Simulation summary

Within PBE0-D3(BJ)//ωB97X-D3(BJ), the gas-phase dissociative ionization e⁻ + YCl3(C2H4) → YCl3⁺ + C2H4 + 2 e⁻ (remark: not checked against measurements) is found to have a thermodynamic energy threshold E_thr at 0 K of 11.20 eV.

HCl(ads) on NiSi2(111) with Si termination was studied in r2SCAN+rVV10//rev-vdW-DF2 (remark: the same calculation in rev-vdW-DF2 missed its lab check on binding energies), where its harmonic Gibbs free energy of adsorption at 10 Pa and 200 °C equals 0.74 eV, its harmonic Gibbs free energy of adsorption at 10 Pa and 300 °C equals 0.92 eV and its harmonic Gibbs free energy of adsorption at 10 Pa and 400 °C equals 1.11 eV.

Within r2SCAN+rVV10, the etch step (*Ge)3GeF + H2O(g) → (*Ge)2GeF(OH) + *GeH (H2O breaking the Ge-Ge back bond) on Ge(111), with one H on each top Ge atom (1.25 nm² cell) (remark: this method missed its lab check on barriers) is found to have an activation energy Ea with respect to the adsorbed reactant state of 1.89 eV, an energy of the transition state with respect to the infinitely separated reactants of 1.58 eV and a reverse activation barrier of 1.08 eV.

Within r2SCAN+rVV10, the hydroxylated (0001) surface of wurtzite ZnO with 5.6 nm⁻² bridging OH, after F-for-OH exchange of 1.8 nm⁻² (surface area of 1.08 nm² per cell) (remark: the polar slab has an unscreened field) is found to have a vacuum level shift relative to the unmodified surface, referenced to the electrostatic potential deep in the slab of 0.82 eV.

the reaction 33/2 Mo(s) + MoCp(CO)2(NO)(g) → 7 Mo2C(s) + Mo2N(s) + 3/2 MoO2(s) + 5/2 H2(g) was studied in rev-vdW-DF2 (remark: this method missed its lab check, putting depositions too far uphill), where its electronic contribution to the reaction energy equals -10.91 eV, its free energy change of the reaction at 200 °C, 1 bar of each gas equals -11.78 eV, its free energy change of the reaction at 300 °C, 1 bar of each gas equals -11.79 eV and its free energy change of the reaction at 400 °C, 1 bar of each gas equals -11.84 eV.

Within HISS, a single O2 molecule in an interstitial position in amorphous 2:1 In-Zn oxide (site beside a cavity, triplet O2 when q = 0, no metal–O bond at either end) (remark: a learned potential made the glass; not checked against measurements, and a related check on crystals missed; one site in one model) is found to have a (0/-2) charge transition level below the CBM of 1.00 eV, a (0/-1) charge transition level below the CBM of 1.40 eV and a (-1/-2) charge transition level below the CBM of 0.61 eV.

InEt3 adsorbed on α-cristobalite SiO2(101) with 4.9 single silanols per nm² (molecular adsorbate, areal density 0.61 nm⁻²) was studied in RPBE-D3//r2SCAN+rVV10 (remark: the same calculation in r2SCAN+rVV10 missed its lab check), where its binding energy to the surface (negative if bound) equals -0.80 eV.

Within PBEsol on rescaled r2SCAN geometries (VASP), selenium replacing antimony at the intrinsic stacking fault on the (111) plane in indium monoantimonide (F-43m) (+1 charge state, referenced to the corresponding bulk site on the energetically favored side of the polar fault) (remark: not checked against measurements; uncertain by about 0.005 eV from the potential step across the fault) is found to have an E_site (hexagonal stacking, 0.5 Å from the fault midplane toward the anion face) of -0.018 eV and a segregation energy in a hexagonally stacked layer 3.3 Å from the fault centre towards the cation face of -0.008 eV.

the gas-phase reaction Se(iBu)2 → Se(iBu) + iBu was studied in ωB97M-V//PBE0-D3(BJ), where its bond dissociation energy at 298 K (as an enthalpy) equals 266.2 kJ mol⁻¹, its reaction free energy at 298 K and 1 bar equals 206 kJ mol⁻¹, its reaction free energy at 500 K and 1 bar equals 163 kJ mol⁻¹ and its reaction free energy at 700 K and 1 bar equals 119 kJ mol⁻¹.

Within transition-state theory on r2SCAN+rVV10, the reaction O-H* + Ru(tmm)(CO)3 → O-Ru(CO)3(tmm·H)* (Ru(tmm)(CO)3 = tricarbonyl(trimethylenemethane)ruthenium) at a full inhibitor layer of bis(dimethylamino)dimethylsilane (bound by SiMe2(NMe2)2 + H* → SiC4H12N* + C2H7N; 1.7 per nm²) on amorphous HfO2 surface with an OH density of 6.7 nm⁻² (supercell area 1.19 nm², p_gas = 10 Pa) (remark: not checked against measurements; one patch of a glass that a learned potential made; with estimated vibrations) is found to have a log₁₀ of the Arrhenius prefactor for the surface reaction starting from the adsorbed state, in s⁻¹, at 250 °C of 11.9 and a log10(k/s⁻¹) from the adsorbed state at 250 °C of -7.1.

barium-doped tetragonal ZrO2 (space group P42/nmc) with Ba on 3.12% of its cation sites and compensating vacancies on 1.56% of its O sites (polar-phase (111) in-plane lattice, ε∥ = -1%, this phase in its lowest-energy epitaxial orientation, single quasirandom Zr31BaO63 supercell) was studied in GGA-PBEsol (remark: not checked against measurements), where its calculated energy gap (counting any defect levels) equals 3.88 eV.

the aqueous conversion of [La(HO2)(OH)(H2O)6]⁺ (distorted capped square antiprismatic, singlet, ligand bound by 1 O and 1 OH, protonated at coordinated O) to [La(HO2)(OH)(H2O)5]⁺ (square antiprismatic, singlet, ligand bound by 1 O and 1 OH, protonated at coordinated O) (balanced by liquid water; ligand, in any protonation state: peroxide) was studied in r2SCAN-D4/SMD//B3LYP-D4 with no outer waters (remark: not checked against measurements), where its change in standard Gibbs free energy at 25 °C equals -1.1 kJ mol⁻¹.

H at an interstitial site in amorphous In-Ga-Zn oxide (In:Ga:Zn = 4:1:1 at. ratio) (number of atoms: 174, sample index: 1) was studied in HSE06 + transition-state theory with r2SCAN prefactors (remark: a learned potential made the glass; the activation energy is too high, to judge by measurements), where its effective activation energy of defect diffusion, charge state +1, 100 to 400 °C equals 1.56 eV and its log10 of the Arrhenius prefactor of the diffusivity in cm²/s for charge +1 between 100 and 400 °C equals -1.1.

A C substitutional on P (C_P) in zinc-blende gallium monophosphide was studied in r2SCAN with HSE06 band edges (remark: this method missed its lab check), where its most positive thermodynamically stable charge state equals 0.00 e and its minimum stable charge state equals -1 e.

the gas-phase dissociative electron attachment e⁻ + PO2I → PO2⁻ + I was studied in r2SCAN-D4//ωB97X-D3(BJ) (remark: not checked against measurements), where its thermodynamic energy threshold E_thr at 0 K equals -0.92 eV.

Within r2SCAN meta-GGA, polar orthorhombic (Pca21) Hf0.5Zr0.5O2 with Ce on 9.38% of the cation sites (fully relaxed at zero stress, one Zr15Hf14Ce3O64 special quasirandom structure, uniform switching path that exchanges the polar and spacer layers) (remark: not checked against measurements; another path to the same state is lower) is found to have a ferroelectric switching energy barrier of 58.7 meV per formula unit.